DFT results

| compound | space group | case | theory | remark | result |
|---|---|---|---|---|---|
| decomposition of surface-bound SiH₃Cl to surface-bound SiH₂Cl and H on Si-terminated IrSi(011) (b < a < c) bearing an Cl precoverage of 8.9 per nm² | - | 1.57 nm² cell | optB88-vdW//rev-vdW-DF2 | not checked against measurements; the layer rearranges into a higher form than its reference, and a lower one may exist | reaction energy (each species adsorbed separately) -0.83 eV |
| a single Ir adatom on Zr(0001) | - | - | GGA-PBEsol | the same calculation in r2SCAN+rVV10 missed its lab check on barriers; the adatom is metastable, as it's lower once it enters or rearranges the surface; probably depends on the cell's size | barrier for exchange with a surface atom 0.932 eV |
| amorphous HfOF₂ model | - | top Hf atom (originally bonded to 6 F) carrying 2 acac (the surface has 2 F fewer), 1.39 nm² cell | r2SCAN+rVV10 | a state may be metastable; one site of one small amorphous model | Bader charge of the Hf atom 2.87 e; total Bader charge of the ligands -1.21 e; outward displacement of the Hf atom 0.18 Å; length of the Hf atom's shortest bond to the surface 2.05 Å; number of the Hf atom's remaining bonds to the surface 4 |
| O_i near the Al₂O₃/4H-SiC(0001) interface | - | 0.4 Å into the amorphous Al2O3 from interface 2, the C face, (000-1), of 4H-SiC against Al2O3, bonded to 3 Si at charge +2, bonded to 2 Al + 1 C at charge -2 | HSE | one site in one model; the defect moves or rebonds away from this site; its depth differs with its charge; this method missed its lab check | isotropic C-13 hyperfine coupling of the atom with the most spin (charge state +1) 78.1 MHz |
| wz-Zn₀.₆₇Mg₀.₃₃O with Sc and compensating vacancies on 8.33% and 4.17% of the cation lattice sites, respectively | - | stress-free, one quasi-random Zn26Mg16Sc4O48 cell, single domain | DFT-LDA | not checked against measurements; functionals disagree widely | piezoelectric constant e33 2.33 C/m² |
| GaAs (gallium arsenide) | - | Au_Ga defect, net spin 3 μB at charge +1 and 2 μB at charge 0 | HISS | the spin is unsure; such barriers missed their lab check, and real ones can be far lower | classical capture barrier from the configuration-coordinate curves (hole capture at charge 0) 0.02 eV; Marcus capture barrier (hole capture at charge 0) 0.02 eV |
| Ga-Zn-O in the amorphous phase (Ga:Zn at. ratio 1:1) | - | Ga atom (neighbours O at 1.89, 1.96, 2.10, 2.17 and 2.27 Å; H at 1.63 Å; nearest metal Ga at 2.97 Å; 1.63 Å from the defect) at interstitial H (charge -1; as H on metal; nearest metals Ga at 1.6 Å, Zn at 2.2 Å, Ga at 2.5 Å, Zn at 2.9 Å and Zn at 3.0 Å) | HSE06 on r2SCAN geometries | such values missed their lab check; a learned potential made the glass; usually not the lowest form at this charge; the sign means little, as η is near 1 | quadrupole coupling C_Q of ⁷¹Ga 34.4 MHz; field-gradient asymmetry η 0.97 |
| amorphous InGaZnO_x (In/Ga/Zn molar ratio 5/1/3) | - | O atom (bonded to 2 In and 2 Zn at 2.01 to 2.23 Å), defect-free, quenched sample 5 | LAK on r2SCAN geometries | such values missed their lab check; a learned potential made the glass | quadrupole coupling C_Q of ¹⁷O 2.72 MHz |
| Lu-doped polar orthorhombic ZrO₂ (Pca2₁) with Lu on 6.25% of cation sites and charge-compensating vacancies on 1.56% of O sites | - | clamped to the polar phase's (001) plane at -2% biaxial strain, in its own lowest orientation, one quasi-random Zr30Lu2O63 cell | r2SCAN+rVV10 | not checked against measurements | shortest edge of the pseudocubic cell 4.970 Å; middle edge of the pseudocubic cell 5.169 Å; longest edge of the pseudocubic cell 5.298 Å |
| amorphous In-Ga-Zn oxide (In:Ga:Zn = 1:2:1) | - | O atom (bonded to 1 In, 1 Ga and 1 Zn at 1.83 to 2.16 Å), defect-free, quenched sample 5 | LAK on r2SCAN geometries | such values missed their lab check; a learned potential made the glass | quadrupole coupling C_Q of ¹⁷O 5.95 MHz |
| OH-terminated α-cristobalite SiO₂(101) bearing 4.9 single Si–OH groups per square nanometer | - | In atom (bonded to 2 C and O, and to O of the surface) of intact adsorbed InMe2(OiPr), coverage 0.61 per nm² | PBEsol ΔSCF on r2SCAN+rVV10 geometries | its lab check passed, but had no case like this; its calibration, in a metal, may not carry over; at best metastable, as a reacted form is lower | core-level In 3d5/2 binding energy (from the vacuum level of the adsorbate-free surface, calibrated to one measured line) 450.54 eV |
| dissociation of adsorbed H₂ into 2 adsorbed H atoms on Mo(321) at an O precoverage of 10.8 nm⁻² | - | 1.11 nm² cell | rev-vdW-DF2 | this method missed its lab check on clean surfaces' barriers | activation barrier from the adsorbed reactant 0.20 eV |
| aqueous etch step in which HF breaks the Si-O bond of the Hf-silicate cluster SiF₃-OHf(OH)₃ | - | 3 further explicit waters, etchant at 1 mol/L, associative path | ωB97M-V/C-PCM//B3LYP-D4 | this method missed its lab check; includes the metal's uptake of water; the metal may hold too few waters; forms with a further bridge, which can be much lower, were left out | Gibbs energy of the reactant complex relative to the separated reactants (25 °C) -72.5 kJ/mol; Gibbs energy of the first transition state relative to the separated reactants (Si-F forms, 25 °C) -60.9 kJ/mol; Gibbs energy of the first intermediate relative to the separated reactants (adduct, 25 °C) -80.6 kJ/mol; Gibbs energy of the second transition state relative to the separated reactants (2 H transfers, 25 °C) -43.0 kJ/mol; Gibbs energy of the second intermediate relative to the separated reactants (adduct, 25 °C) -57.5 kJ/mol; Gibbs energy of the third transition state relative to the separated reactants (Si-O forms, 25 °C) -49.6 kJ/mol |
| RhSi | Pnma | Zn migration by the vacancy mechanism, on Si's site, paired with a vacancy of Si, axes b < a < c | PBEsol on r2SCAN geometries | not checked against measurements; activation energies built on it missed their lab check | migration barrier (along [010]) 0.75 eV; upper bound on the migration barrier (in all three dimensions) 1.87 eV; top of the highest hop in which the guest moves (above the lowest guest-vacancy pair) 0.66 eV |
| the reaction RuCl(CO)3* → RuCl(CO)2* + CO* on Al/Ru-terminated RuAl(110) | - | - | optB88-vdW//rev-vdW-DF2 | the same calculation in rev-vdW-DF2 missed its lab check | activation barrier from the adsorbed reactant 0.05 eV |
| the reaction H2* → 2 H* on Si-terminated NiSi2(111) precovered with 13.0 Si per nm² | - | 1.15 nm² cell | r2SCAN+rVV10//rev-vdW-DF2 | the same calculation in rev-vdW-DF2 missed its lab check on clean surfaces' barriers; the surface itself rearranges | activation barrier from the adsorbed reactant 0.60 eV; reverse activation barrier from the separately adsorbed products 1.27 eV; energy of the transition state relative to the gas-phase reactant 0.54 eV |
| ilmenite polymorph of RbNbO₃ | - | stress-free | DFT-LDA | not checked against measurements; the perovskite cell is probably only metastable; the ilmenite-type cell's phonons weren't tested | energy relative to the perovskite phase 59.9 meV per formula unit |
| the gas-phase dissociative ionization e⁻ + CoCp(C2Me2) → CoCp⁺ + MeC≡CMe + 2 e⁻ | - | C2Me2: 2-butyne | r2SCAN-D4//ωB97X-D3(BJ) | not checked against measurements; a ground state's spin is unsure | thermochemical threshold energy at 0 K 9.19 eV |
| Cl diffusion along the Σ7(321)[-111] STGB in fcc Ir | - | - | GGA-PBEsol | the same calculation in r2SCAN missed its lab check | energy of the substitutional Cl above the most stable state of Cl there 0.00 eV; energy of the pair of substitutional Cl and a vacancy on Ir sites above the most stable state of Cl there 0.24 eV |
| H:Si₀.₅Ge₀.₅(100)-(2×1) with both atoms of every dimer singly H-terminated | - | Cl atom (bonded to Ta; Cl-Ta 2.34 Å; one of 4 alike) of intact adsorbed TaCl5, coverage 0.82 per nm² | PBEsol ΔSCF on r2SCAN+rVV10 geometries | not checked against measurements; one random arrangement of the alloy | core-level Cl 2p3/2 binding-energy shift (relative to Cl bonded to Ta in gaseous TaCl5, a mean over 5 such atoms) -2.35 eV |
| monoclinic HfO₂(001) hydroxylated to 7.6 bridged OH groups/nm² | - | F atom (in C4HF6; bonded to C; F-C 1.30 Å; one of 2 alike) of reacted hexafluorobutadiene (turned into C4HF6 (with H from the slab, on Hf and O)), coverage 0.95 per nm² | HSE06 ΔSCF on r2SCAN+rVV10 geometries | not checked against measurements; other products may be lower | core-level F 1s binding-energy shift (relative to F bonded to C in gaseous C4F6, F-C 1.31 Å) -0.62 eV |
| antiferroelectric orthorhombic (Pbca) ZrO₂ doped with carbon at 1.56% of the anion sites and compensated by vacancies at 1.56% of the oxygen sites | - | stress-free, Zr32CO62 cell | HSE06 on r2SCAN+rVV10 geometries | not checked against measurements | energy relative to the polar Pca21 phase -3.8 meV per formula unit |
| amorphous-phase Nb₂O₅ | - | one N2 molecule, at one cell's lowest site, centred 2.73 Å from the nearest atom of the undisturbed glass, closest contact N to O 2.66 Å, at rest | r2SCAN+rVV10 | a learned potential made the glass | Bader charge of the molecule -0.03 e; bond length in the molecule 1.112 Å; largest displacement of an atom of the glass 0.14 Å; strain energy of the glass 0.09 eV |
| parallel bilayer of GaSe-type GaTe midway between AbbA BccB and AbbA CaaC stacking | - | sites lettered from the bottom, anions in capitals | HSE06-D3(BJ) on r2SCAN+rVV10 geometries | not checked against measurements; sensitive to the layer spacing, which this method didn't relax | energy relative to AbbA BccB stacking 30.80 meV per unit cell |